First-principles data

## β-phase Si3N4 (0001) surface with areal densities of 6.0 NH2/nm² and 6.0 NH/nm², band of the Si-H stretch of SiH bonded to two Cl and N (one mode per cell) at the reacting site after the step N-H* + SiHCl3 → N-SiHCl2* + HCl, slab model with a cell area of 1.5 nm²
rev-vdW-DF2 results
remark: not checked against measurements; the product may have lower forms
IR band intensity per simulation cell (electric field along the surface normal): 0.6 km/mol

## α-cristobalite SiO2(101) with 4.9 single silanols per nm², band of the O-H stretch of OH bonded to Zr (the highest in wavenumber of 3 such; one mode per cell) at the reacting site before the step Zr-O-H* + HfCl4 → Zr-O-HfCl3* + HCl (earlier: ZrCl4 binds at O-H and loses Cl as HCl, then H2O replaces the grafted group's Cl with OH, releasing HCl (three times)), 1.6 nm² cell
rev-vdW-DF2 results
remark: not checked against measurements
IR band intensity per simulation cell (electric field along the surface normal): 120 km/mol